First-principles data

Within r2SCAN meta-GGA, a Mg-on-W substitution (MgW) in tetragonal WO3 (space group P4/ncc) (site fraction 1/8) (remark: doubtful: the cells may differ in a second way, such as a distortion that only some of them made, so their differences needn't come from the stated change) is found to have a cell parameter a of 5.482 Å, a cell length c of 7.525 Å, an average bond length at the dopant site (5 nearest neighbors) of 1.988 Å and a change in average atomic volume of 4.430 %. Within r2SCAN meta-GGA, a Lu-on-Ag substitution (LuAg) in AgGaTe2 (space group I-42d) (site fraction 1/8) (remark: doubtful: the k-mesh, or the interpolation on it, may be too coarse) is found to have a cell parameter a of 6.425 Å and a cell length c of 12.28 Å.